First-principles data

crystal; symmetry; case; functional; result
TiRhNi2; I4/mmm; at 4.5 GPa; MACE-MPA-0 (machine-learned potential); wavenumber of the lowest-lying optical phonon at the Brillouin zone centre (negative if imaginary) 138.7 cm⁻¹
tetragonal Ta2Co; I4/mcm; biaxially strained by -2% in the (110) plane; HSE06; wavenumber of the lowest-lying optical phonon at the Brillouin zone centre (negative if imaginary) 65.53 cm⁻¹
orthorhombic Nb2IrCo5; Amm2; -; PBEsol; "wavenumber of the lowest-lying optical phonon at the Brillouin zone centre (negative if imaginary) 121.9 cm⁻¹; electron-phonon coupling strength λ 0.221; conduction-electron mean free path at 300 K 8.453 nm"
rhombohedral La3Se2SF3; R32; -; PET-MAD-S 1.6+D3(BJ) (machine-learned potential); wavenumber of the lowest-lying optical phonon at the Brillouin zone centre (negative if imaginary) 91.96 cm⁻¹
orthorhombic ZrSnO4; Cmmm; -; r²SCAN; "wavenumber of the lowest-lying optical phonon at the Brillouin zone centre (negative if imaginary) 124.7 cm⁻¹; lattice thermal conductivity (κxx + κyy + κzz)/3 at 300 K 30.48 W/(m K); orientation-averaged phonon thermal conductivity at 300 K for isotopically pure material 31.36 W/(m K)"
kotulskite (palladium monotelluride); -; -; HISS; wavenumber of the lowest-lying optical phonon at the Brillouin zone centre (negative if imaginary) 77.12 cm⁻¹
monoclinic MgCd2ZnSO3; Pm; uniaxially strained by +1.6% along [010]; SevenNet-0 (machine-learned potential); wavenumber of the lowest-lying optical phonon at the Brillouin zone centre (negative if imaginary) 61.68 cm⁻¹
tetragonal Cu2ZnAsS4; I-42m; -; PET-OMAD-S (machine-learned potential); wavenumber of the lowest-lying optical phonon at the Brillouin zone centre (negative if imaginary) 76.59 cm⁻¹